DFT results

According to dielectric-dependent range-separated hybrid r2SCAN, Cl on S's site in free-standing monolayer MoS2 (2H) under 2% biaxial tension (remark: such values missed their lab check) has a trap level E_t − E_v (+/0) of 1.37 eV, a donor ionization energy (+/0) of 0.87 eV and a Fermi-level position of the +1/0 charge-state transition, with the vacuum level as zero of -5.14 eV.
At the one-shot HSE06 on r2SCAN+rVV10 orbitals and geometries level, a free-standing β-Ga2O3 (001) slab (C2/m phase) with 6 cation layers (hkl for a 12.2 × 3.0 × 5.8 Å cell, 2×1 in-plane cell, +4 HF per face per 37 Å²) (remark: not checked against measurements; some molecules are loosely bound and turn easily; sensitive to the arrangement of H; the k-mesh can miss a band edge) shows a mean ionization potential (IP) of the top and bottom surfaces of 10.34 eV, an average electron affinity (EA) of the top and bottom surfaces of 5.92 eV and a calculated band gap (counting any surface states) of 4.4 eV.
At the ωB97M-V//ωB97X-D3(BJ) level, gaseous SOBr2 (name: thionyl bromide) shows a sulfur 3p content of the orbital containing the added electron in the relaxed negative ion of 51 %, an oxygen 2p content of the orbital containing the added electron in the relaxed negative ion of 28 %, a bromine 4p content of the orbital containing the added electron in the relaxed negative ion of 19 % and an excess-electron orbital RMS radius (optimised anion) of 1.8 angstrom.
According to PBE0-D3(BJ), the gas-phase reaction AsMe3 → AsMe2 + Me has a d_reactant(As-C), leaving ligand of 1.963 angstrom, a total Wiberg-Mayer bond index to the leaving ligand of 0.97, a relaxed stretching force constant of the bond being broken of 248 N/m, a total Bader charge of the departing ligand in the reactant complex of -0.30 e and a vertical electronic dissociation energy (unrelaxed fragments) of 314 kJ mol⁻¹.
According to HISS, H interstitial in low-density amorphous InGaZnO4 (5.53 g/cm³) (structure 4, 168 atoms per cell, E_F = E_C, μ = ½E(H2)) (remark: a learned potential made the glass; not checked against measurements) has a ΔE_f(q = -1) at the lowest-energy site, with q = -1 limited to the hydride of 0.08 eV.
At the r²SCAN level, O at an interstitial site in amorphous In-Ga-Zn oxide (In:Ga:Zn = 10:1:1 at. ratio) (at a site where it rests at charge 0 as a peroxide ion, with O bonded to In at 2.28 Å, In at 2.28 Å, and O bonded to Ga at 1.92 Å, In at 2.23 Å, In at 2.60 Å, Fermi level at the conduction band minimum, against ½O2) (remark: a learned potential made the glass; not checked against measurements, and a related check on crystals missed; one site in one model) shows a defect formation energy E^f[X^q] for q = 0 of 0.80 eV.
At the rev-vdW-DF2 level, the band of the O-H stretch of hydrogen-bonded OH bonded to Si (one mode per cell) at the reacting site after the step O-HfCl3* + NH3 → O-HfCl2(NH2)* + HCl (earlier: HfCl4 binds at O-H and loses Cl as HCl) on hydroxylated (101) face of α-cristobalite SiO2 with 4.9 OH nm⁻² present as single silanols (1.6 nm² surface cell) (remark: such values missed their lab check in r2SCAN+rVV10; the product may have lower forms) shows a harmonic frequency ω of 2942 cm^-1.
According to scalar-relativistic r2SCAN, an isolated pair of neutral N and Ba atoms (lowest electronic state found, the interaction energy over the bare nuclei's repulsion) (remark: not checked against measurements) has a Coulomb screening function at an internuclear distance of 1.8 Å of -0.000872.
At the r²SCAN level, an O atom (bonded to 2 Ga and 1 Zn; 2.54 Å from the defect) at an O vacancy (charge 0; the missing O was bonded to 2 In, 1 Ga and 1 Zn; nearest metals In at 1.4 Å, Ga at 1.6 Å, In at 2.5 Å, Zn at 2.6 Å and Ga at 3.7 Å) in amorphous In-Ga-Zn oxide (In:Ga:Zn = 1:3:2) (remark: such values missed their lab check; a learned potential made the glass) shows an oxygen-17 quadrupolar coupling C_Q of 4.19 MHz and a quadrupole asymmetry parameter η of 0.29.
According to r2SCAN with HSE06 band edges, vanadium at the Si position in 4H-carborundum (substitutional 2a site bonded to 4 C, mean bond length at the site 1.88 Å, chemical-potential limit that minimises the formation energy, μ_V − μ_V(elemental) = -1.21 eV, μ_Si − μ_Si(elemental) = -0.59 eV) (remark: not checked against measurements) has a defect formation energy of the +1 charge state for E_F at the valence band edge of 1.19 eV, a defect formation energy of the 0 charge state for E_F at the valence band edge of 2.66 eV, a defect formation energy of the -1 charge state for E_F at the valence band edge of 4.88 eV, a defect formation energy of the -2 charge state for E_F at the valence band edge of 8.64 eV and a formation energy with the Fermi level at midgap of 2.66 eV.
At the RPBE level, W_5 adsorbed on O-for-N substituted TiN(111) (the next N layer fully replaced by O) (no reaction with the surface) (remark: the same calculation in r2SCAN+rVV10 missed its lab check; an idealized termination) shows an energy of the heaped or upright form less the flat-lying form of -1.69 eV.
At the r²SCAN level, Fe on Ge's site in zinc-blende GeSi (F-43m) (ordered model, neutral) shows a Fe–Si distance to the 4 nearest Si neighbors of 2.25 angstrom and a Fe–Si bond-stretching force constant (4 nearest Si neighbours) of 8.6 eV/Å².
At the RPBE//r2SCAN+rVV10 level, the reaction Me* → CH2* + H* (ligand's decomposition on a metal; following CH4 → Me* + H) on uncovered Ir(111) surface (1.02 nm² supercell) (remark: not checked against measurements) shows an energy of the products relative to the reactants of 0.19 eV.
At the RPBE on rescaled rev-vdW-DF2 geometries level, out-diffusion of hydrogen at the (0001) face of ruthenium (H overlayer of areal density 10.5 nm⁻² (6 atoms per cell), most weakly held atom rising from its optimal site 2.15 to 4.3 Å beneath the surface to its optimal site no more than 2.15 Å beneath it, remainder left adsorbed) (remark: not checked against measurements) shows an energy barrier for the entire pathway, neglecting zero-point vibrational energy of 0.63 eV.
At the r2SCAN ΔSCF level, a defect pair of N at the Se position and the Se vacancy (N_Se–V_Se) in 2H-tungsten(IV) selenide (P63/mmc) (2H polytype, at the measured lattice, charge -1, atom: N with 3 W at 1.99 to 2.05 Å, part of the defect) (remark: such values missed their lab check; the ground state's spin is unsure) shows a N 1s core-level shift with respect to N_Se in the -1 charge state of 0.12 eV, an initial-state component of the N 1s XPS chemical shift, referenced to nitrogen substituting for selenium in the -1 charge state of 0.15 eV and a final-state contribution to the N 1s core-level shift relative to N on the Se site in charge state -1 of -0.03 eV.
According to r²SCAN, LaRhGe3 (I4mm) (r2SCAN-relaxed structure) has a (ρ₀λ)_a, constant mean free path of 20.6 ×10⁻¹⁶ Ω m², a (ρ₀λ)_c, constant mean free path of 17.7 ×10⁻¹⁶ Ω m² and a ratio λ/⟨σ⟩ of mean free path to direction-averaged conductivity (constant λ) of 19.5 ×10⁻¹⁶ Ω m².
At the r2SCAN+rVV10 level, a substrate-free Hf0.5Zr0.5O2 film with a thickness of 5 cation layers, cut parallel to the (111) plane of the polar Pca21 crystal (P ∥ c, alternating Hf/Zr planes, 1×2 cell, 1 OH⁻ (+ face) and 1 H⁺ (− face) adsorbed per 91 Å²) (remark: not checked against measurements) shows an avg. cation Bader charge, cation layer no. 1 from positive polar face of 2.64 e, an avg. cation Bader charge, cation layer no. 2 from positive polar face of 2.67 e, an avg. cation Bader charge, cation layer no. 3 from positive polar face of 2.68 e, an avg. cation Bader charge, cation layer no. 4 from positive polar face of 2.68 e and an avg. cation Bader charge, cation layer no. 5 from positive polar face of 2.65 e.
At the r2SCAN + a wind-force scattering model level, the jump of one matrix ruthenium atom into an adjacent vacant ruthenium site in Ru2Si (Pnma) (Ru(4c) → Ru(4c), d = 2.73 Å, jump vector (0.15, 0, -0.35) in units of a, b, c, nearest neighbor Si at 2.45 Å from the initial site and 2.44 Å from the final site) (remark: this method missed its lab check; the calculated sign isn't robust; its sign is often wrong in transition metals) shows an electron-wind coefficient K = Z*_wind ρ for current along the jump (negative for a push along the electron flow) of -34 μΩ-cm and an electromigration wind coefficient K, ρ × Z*_wind, with j ∥ c (negative = force in the direction of electron flow) of -54 μΩ-cm.
At the HISS level, a Mg substitutional (Mg_Si) in diamond cubic elemental silicon (Fd-3m) (net magnetization 2 μB (q = 0), 1 μB (q = -1)) (remark: the spin is unsure) shows a mass-weighted atomic displacement between the relaxed 0 and -1 charge states of 2.15 amu^½ Å and a maximum ionic displacement between the 0 and -1 charge states of 0.15 angstrom.
At the rev-vdW-DF2 level, single Mo atom on freestanding 1H-NbS2 monolayer with one S vacancy in the top S layer (as adsorbed, incident from above, supercell with 47 atoms in the sheet) shows a Φ (atom side) of 5.80 eV.
According to r2SCAN+rVV10 on rescaled r2SCAN geometries, an O interstitial (O_i) in tantalum heminitride (P-31m) (other low-energy O position, 4 Ta + 3 N coordination, distance to nearest ideal Ta site 1.64 Å) (remark: not checked against measurements) has a ZPE-uncorrected site energy measured from the r2SCAN-preferred oxygen site (coordination of 6 Ta and 2 N) of 0.10 eV.
According to r²SCAN, tetragonal (P42/nmc) Hf0.5Zr0.5O2 with Y on 6.25% of the cation sites and compensating vacancies on 1.56% of the O sites (clamped to the polar phase's (111) plane at 0% biaxial strain, in its own lowest orientation, one quasi-random Hf15Zr15Y2O63 cell) (remark: the same calculation in r2SCAN+rVV10 missed its lab check) has a relative energy with respect to the ferroelectric Pca2_1 film of 26.3 meV per formula unit.
At the rev-vdW-DF2//r2SCAN+rVV10 level, the HF/m-HfO2(-111) adsorption system, fluorinated surface with 18.3 fluorine atoms/nm² (molecularly adsorbed at 0.76 per nm²) (remark: not checked against measurements; the surface is metastable, as it has a lower form; a bond of the surface opens) shows an adsorption energy (negative if bound) of -0.62 eV.
According to ωB97M-V/SMD//B3LYP-D4, the cleavage of the Si-N bond in Si(NH2)3-NHSiH3 (Si3N4 cluster model) by aqueous F⁻ in the presence of NH4⁺ (3 extra explicit H2O, [preassociated etchant] = 1 M, associative mechanism) (remark: this method missed its lab check) has a G_rel of the reactant complex (RC) at 25 °C, with the infinitely separated reactants set to zero of 25.8 kJ mol⁻¹, a relative Gibbs energy of TS1 (Si-F formation, 25 °C, separated reactants taken as zero) of 56.6 kJ mol⁻¹, a relative Gibbs energy of intermediate 1 (adduct, 25 °C, separated reactants = 0) of 38.4 kJ mol⁻¹, a ΔG of TS2 vs. separated reactants (H transfer, 25 °C) of 50.8 kJ mol⁻¹, a ΔG of the second intermediate vs. separated reactants (adduct, 25 °C) of 24.3 kJ mol⁻¹ and a relative Gibbs energy of the post-reaction complex (25 °C, separated reactants as zero) of -42.9 kJ mol⁻¹.
At the a collision-limit estimate on ωB97M-V//PBE0-D3(BJ) level, the gas-phase reaction GaMe2(dmp) → GaMe2 + dmp (dmp: 3-dimethylaminopropyl) (remark: not checked against measurements) shows an upper bound on log10(k∞/s⁻¹) at 200 °C of -20.2, an upper bound on log10(k∞/s⁻¹) at 300 °C of -13.0 and an upper bound on log10(k∞/s⁻¹) at 400 °C of -8.0.
According to transition-state theory on r2SCAN+rVV10, the reaction C2H5S* → C2H4 + SH* at a full inhibitor layer of diethyl sulfide (bound by Et2S → C2H5S* + C2H5*; 2.7 per nm²) on clean (110) surface of tungsten (surface cell area 1.48 nm²) (remark: this method missed its lab check on layers' densities and losses; a higher saddle may lie on the way; the loss may only thin the layer; with estimated vibrations) has a lg(r_net / s⁻¹) per site, competing pathways excluded, T = 150 °C of -3.2, a lg(r_net / s⁻¹) per site, competing pathways excluded, T = 250 °C of 0.0, a lg(r_net / s⁻¹) per site, competing pathways excluded, T = 350 °C of 2.2 and a lg(r_net / s⁻¹) per site, competing pathways excluded, T = 450 °C of 3.7.
According to harmonic transition-state theory on RPBE//rev-vdW-DF2, the reaction CH3CH(CH3)NCHCNC(CH3)CH3* → CH3CH(CH3)NCHCNC(CH2)CH3* + H* on Ni(111) has a log10 k_f(200 °C) in s⁻¹ of 0.4, a log10 k_f(300 °C) in s⁻¹ of 2.4, a log10 k_f(400 °C) in s⁻¹ of 3.9 and a log10(k_rev/s⁻¹) at 300 °C, per site at unit coverages of 7.5.
According to RPBE, a Ga dangling bond (backed by three N) near the interface of Si3N4 on the polar faces of GaN (0.6 Å into the GaN from interface 1, the Ga face, (0001), of GaN against Si3N4, total charge 0, reaction: Ga• + H2 → Ga-H + H) (remark: one path at one site in one model; a route with other bond changes is lower; the released atom ends up bonded, not free; an end point may not be fully relaxed; not checked against measurements) has a reverse activation energy of 0.28 eV.
According to r2SCAN+rVV10, magnesium and silicon co-doped zinc blende GaN, 8.33 at.% Mg and 8.33 at.% Si on the cation sublattice (zero pressure, one Ga40Mg4Si4N48 SQS) (remark: not checked against measurements) has a lattice constant a of 4.475 angstrom.
According to r2SCAN on HSE06 geometries, Y at the Si position (Y_Si) in β-trisilicon tetranitride (P63/m) (charge 0, spin 1/2, about Cs symmetry, nucleus: N with 2 Si at 1.73 Å and 1 Y at 2.17 Å, with the most spin) has a ¹⁴N nuclear quadrupole coupling constant of 4.28 MHz and a Voronoi spin population of the atom of 0.615 electrons.
At the PBEsol ΔSCF on r2SCAN+rVV10 geometries level, a surface Co atom (bonded to 9 Co, and to O of the adsorbate; 0.2 Å above the adsorbate-free surface's top heavy atom; one of 6 alike) beside reacted MeSO3H (split into CH3O2S (on Co) and OH (on Co)) on pristine cobalt (0001) substrate (at a coverage of 1.19/nm²) (remark: its lab check passed, but had no case like this; its calibration, in a metal, may not carry over; other products may be lower; about the mean of a spin-split line) shows a Co 2p3/2 binding energy (referenced to the Fermi level, calibrated to one measured line) of 778.16 eV.
According to LC-ωPBE-D3(BJ)/SMD//B3LYP-D4, the reaction of H3O⁺(aq) with the SiCN model cluster Si(NH2)3-NHCH3 that hydrolyzes the Si–N bond (associative pathway, 3 additional explicit waters, etchant concentration 1 mol/L) (remark: this method missed its lab check) has a G_rel of the reactant complex (RC) at 25 °C, with the infinitely separated reactants set to zero of -38.2 kJ mol⁻¹, a relative Gibbs energy of TS1 (Si-O formation, 25 °C, separated reactants taken as zero) of -11.9 kJ mol⁻¹, a relative Gibbs energy of intermediate 1 (adduct, 25 °C, separated reactants = 0) of -26.5 kJ mol⁻¹, a ΔG‡ of TS2 (3 H transfers) measured from the separated reactants at 25 °C of -15.7 kJ mol⁻¹, a ΔG of the second intermediate vs. separated reactants (adduct, 25 °C) of -99.5 kJ mol⁻¹ and a ΔG(separated reactants → Si-N cleavage TS3) at 25 °C of -53.9 kJ mol⁻¹.